Formula, Symmetry, System, Method, Remark, Result
Ta2BP, P6_3/mmc, -, HSE06 hybrid DFT, -, V/N 13.9 A^3/atom
Zn4SbPN6, Cm, -, HSE06 hybrid DFT, -, V/N 11.7 A^3/atom
ZrSi2C3, Imm2, +3% uniaxial strain along [010], PET-OMAD-S (machine-learned potential), without LO-TO splitting, maximum zone-center phonon frequency (no LO-TO splitting) 766 cm⁻¹
InAl2As2Sb, Pm, -, mBJ, -, orientationally averaged effective hole mass (harmonic average) 0.247 m0
ordered Zn0.5Cd0.5Sb2, Pc, -, GGA-PBEsol, -, Γ-point frequency of the computational cell's topmost phonon branch 201.7 cm⁻¹; mixing energy relative to ZnSb2 and CdSb2 in the Pna21 structure 5.837 meV per atom; orientationally averaged effective hole mass (harmonic average) 0.307 m0
Cu3AgCl4 (copper silver chloride), I-42m, -1.6% biaxial strain in the (001) plane, GGA-PBEsol, -, lowest optical-branch frequency at the BZ center (negative for an imaginary mode) 13.51 cm⁻¹
NaAg2ScCl6 (sodium silver scandium chloride), R-3, -, r2SCAN meta-GGA, -, static dielectric constant ε0 9.9
Sr2CuO2Cl, R-3m, -, HSE06 hybrid DFT, -, "calculated direct gap Eg,dir 4.318 eV"
Li-Nb-Rh-Tl compound LiNbRhTl, F-43m, -, GGA-PBEsol, without LO-TO splitting, maximum zone-center phonon frequency (no LO-TO splitting) 396 cm⁻¹
Co-Ni-Al compound Co5NiAl2, I4/mmm, -, r2SCAN+rVV10, doubtful: the cell and its end members may not have kept one structure, mixing energy relative to Ni3Al and Co3Al in the Pm-3m structure 8.906 meV per atom
ordered Sn0.25Si0.75, P-4m2, at 1 GPa, SG4, -, V/N 22.7 A^3/atom
Nb-Cu-Rh-Al compound NbCuRhAl, P4mm, -, GGA-PBEsol, without LO-TO splitting, maximum zone-center phonon frequency (no LO-TO splitting) 320 cm⁻¹
ordered Ba0.5Sr0.5Al2O4, P-31m, -, RS-DDH, -, "calculated direct gap Eg,dir 7.742 eV"
Ag-Sn compound AgSn4, I4/mmm, -, PET-OMat-S (machine-learned potential), -, formation energy 0.03 eV per atom
SrMn2P2 (strontium manganese phosphide), P-3m1, -, HSE06 hybrid DFT, doubtful: it relaxed to a cell whose proportions differ from the given one's by over 8%, magnetic moment per atom 2.00 μB/atom
GaBP2, P3m1, +3% biaxial strain in the (0001) plane, MN15-L, -, "calculated direct gap Eg,dir 0.864 eV"